Calculated properties

r2SCAN run on monoclinic ZrO2, O-site C (C(O)) (remark: C_O(+6) may not be converged) finished: metastable charge-state transition level (6+/5+) referenced to the VBM = 2.19 eV
HSE06 run on 4H-SiC, Si–Ti defect pair (Si(C)–Ti(Si)) finished: metastable charge-state transition level (3+/2+) referenced to the VBM = 0.43 eV, metastable charge-state transition level (3+/2+) under the CBM = 2.71 eV, metastable charge-state transition level (2+/+) referenced to the VBM = 0.12 eV, metastable charge-state transition level (2+/+) under the CBM = 3.02 eV
PBE0 run on HfSiO4 [I41/amd], Al on Si's site next to Y on Hf's site (remark: the host may rearrange around Al_Si–Y_Hf(+1)) finished: metastable charge-state transition level (+/0) referenced to the VBM = 0.89 eV
r2SCAN run on alpha-Al2O3 [R-3c], Si on Al's site next to Si on Al's site finished: metastable charge-state transition level (2+/+) referenced to the VBM = 5.98 eV, metastable charge-state transition level (+/0) referenced to the VBM = 5.34 eV, metastable charge-state transition level (0/-) referenced to the VBM = 5.71 eV, metastable charge-state transition level (-/2-) referenced to the VBM = 5.63 eV
r2SCAN run on baddeleyite-type HfO2, Nb–S defect pair (Nb(Hf)–S(O)) (remark: a level of Nb_Hf–S_O may be missing) finished: metastable charge-state transition level (6+/5+) referenced to the VBM = -0.58 eV, metastable charge-state transition level (5+/4+) referenced to the VBM = 0.99 eV, metastable charge-state transition level (4+/3+) referenced to the VBM = 0.00 eV, metastable charge-state transition level (3+/2+) referenced to the VBM = 1.33 eV, metastable charge-state transition level (2+/+) referenced to the VBM = 0.61 eV
HSE06 run on rutile GeO2 [P42/mnm], vacancy–H defect pair (V(O)–H(i)) (remark: the atom fills the vacancy) finished: metastable charge-state transition level (2+/+) referenced to the VBM = 0.95 eV, metastable charge-state transition level (2+/+) under the CBM = 2.79 eV
HSE06 run on ZrHfO4 [Pc], native O interstitial (O(i)), ordered alloy structure (remark: the host may rearrange around O_i(+2)) finished: metastable charge-state transition level (2+/+) referenced to the VBM = 1.08 eV, metastable charge-state transition level (2+/+) under the CBM = 4.50 eV
r2SCAN run on bixbyite In2O3, C–H defect pair (C(O)–H(i)) (remark: C_O–H_i(+7) may not be converged) finished: metastable charge-state transition level (7+/6+) referenced to the VBM = 0.30 eV
HSE06 run on wurtzite GaN [P63mc], C–F defect pair (C(N)–F(N)) finished: metastable charge-state transition level (0/-) referenced to the VBM = 2.78 eV, metastable charge-state transition level (0/-) under the CBM = 0.42 eV
r2SCAN run on alpha-quartz SiO2 [P3221], F–H defect pair (F(i)–H(i)) finished: metastable charge-state transition level (0/-) referenced to the VBM = 6.71 eV, metastable charge-state transition level (-/2-) referenced to the VBM = 4.46 eV
HSE06 run on zircon (ZrSiO4), P–vacancy defect pair (P(Si)–V(O)) finished: metastable charge-state transition level (2-/3-) referenced to the VBM = 5.65 eV, metastable charge-state transition level (2-/3-) under the CBM = 0.80 eV
HSE06 run on beta-Si3N4 [P63/m], Ge on Si's site next to Hf on Si's site finished: metastable charge-state transition level (0/-) referenced to the VBM = 4.69 eV, metastable charge-state transition level (0/-) under the CBM = 1.09 eV, metastable charge-state transition level (-/2-) referenced to the VBM = 4.07 eV, metastable charge-state transition level (-/2-) under the CBM = 1.70 eV
r2SCAN run on zinc blende InP, C–Zn defect pair (C(P)–Zn(In)) finished: metastable charge-state transition level (+/0) referenced to the VBM = -0.19 eV
r2SCAN run on hexagonal La2O3, Ge–Y defect pair (Ge(La)–Y(La)) finished: metastable charge-state transition level (+/0) referenced to the VBM = 3.25 eV
r2SCAN run on diamond-cubic Ge [Fd-3m], Bi on Ge's site next to P on Ge's site finished: metastable charge-state transition level (2+/+) referenced to the VBM = 0.11 eV, metastable charge-state transition level (+/0) referenced to the VBM = 0.10 eV
r2SCAN run on beta-Ga2O3 [C2/m], S on O's site finished: metastable charge-state transition level (3+/2+) referenced to the VBM = -0.20 eV, metastable charge-state transition level (2+/+) referenced to the VBM = 0.90 eV, metastable charge-state transition level (+/0) referenced to the VBM = 0.38 eV